Calculated properties

Calculations on the reaction Ge-H* + MoF6 → Ge-F* + MoHF5 on Si0.5Ge0.5(100)-(2×1), with one H on each dimer atom (1.22 nm² cell) with r2SCAN+rVV10 (remark: one random arrangement of the alloy) yield a Ge-F distance at the transition state (a bond that the reaction forms) of 2.14 Å, a Mo-H distance at the transition state (a bond that the reaction forms) of 1.79 Å, a Ge-H distance at the transition state (a bond that the reaction breaks) of 1.71 Å and a lower bound on the transition state's imaginary frequency of 96 cm-1.